DFT results

r²SCAN run on NbOsSb (F-43m) finished: cell parameter a = 6.200 Å